DFT results

When trigonal copper scandium telluride CuScTe$_{2}$ (P3m1, #156) (temperature: 600, bands: hse06, doping: 20) is calculated with Boltzmann transport with scattering in proportion to the density of states (r2SCAN's bands fitted to HSE06's, with spin-orbit coupling), the Seebeck coefficient with 10²⁰ electrons per cm³ at 600 K, with scattering in proportion to the density of states is -225 μV/K and the Seebeck coefficient with 10²⁰ holes per cm³ at 600 K, with scattering in proportion to the density of states is 70 μV/K.
When CuGaAl (P4/nmm) is calculated with r²SCAN, the formation energy is -0.12 eV per atom.